Calculated properties

- monoclinic Al4NP2As (Pm): PET-OMAD-S (machine-learned potential) (remark: without LO-TO splitting) highest-frequency Γ mode without LO–TO splitting 613 cm⁻¹
- beta-cristobalite silica (I-42d), sheared by +2.25% between the [100] and [001] axes: SG4 average electron effective mass 0.56 mₑ; vs experiment: SiO2 (amorphous): electron mass = 0.5 m_e (film, tunnelling effective mass, thermally grown thin oxide, Fowler-Nordheim tunnelling)
- hexagonal tin ditelluride (SnTe2) (P63mc): rev-vdW-DF2 volume per atom 31.4 Å³ per atom
- hexagonal Ti5Ta (P-62m): HSE06 (remark: without LO-TO splitting) highest-frequency Γ mode without LO–TO splitting 297 cm⁻¹
- monoclinic Pb7S5Se2 (C2/m), +1.5% (001) biaxial strain: HSE06 cell parameter a 18.85 Å, cell length b 4.326 Å, lattice parameter c 10.32 Å, crystallographic density Dx 7.536 g/cm^3, ⟨dNN⟩ 3.014 Å, shortest S–neighbor distance in the first coordination shell 2.998 Å
- rhombohedral PbCrF6 (R-3m): PBEsol+SOC total magnetic moment per atom 0.25 μ_B/atom
- V2Ga (Cmcm): r2SCAN average DOS within approximately ±0.2 eV of the Fermi level 0.685 states/eV per atom
- cubic CaZn7O12 (Im-3), at the lattice parameters of CaMn7O12: HSE06 calculated band gap 0.00 eV